First-principles data

1. bromine-passivated Ge(100)-2×1 surface with one bromine atom on each dimer atom, etch step (*Ge)2(*GeBr)GeBr + H2O(g) → (*Ge)2GeBr(OH) + *GeHBr (H2O breaking the Ge-Ge dimer bond), 1.28 nm² cell: r2SCAN+rVV10 Ge-O distance at the transition state (a bond that the reaction forms) 1.88 Å, Ge-H distance at the transition state (a bond that the reaction forms) 1.75 Å, scissile O–H bond length in the transition structure 1.24 Å, scissile Ge–Ge bond length in the transition-state geometry 3.68 Å, TS imaginary frequency (lower bound) 713 1/cm